Simulation summary

r²SCAN run on Ta2N (P-31m, No. 162), H_i, another low site, H next to 6 Ta and 2 N, 2.14 Å from the nearest ideal Ta site finished: shortest H-Ta distance = 2.16 Å, shortest H-N distance = 2.49 Å